compound, space group, theory, rms displacement of O along the a axis at 298 K [Å], rms vibrational amplitude of O in the b direction at 298 K [Å], rms displacement of O along c at 298 K [Å]
bismuth scandate, #14, r2SCAN, 0.100, 0.087, 0.096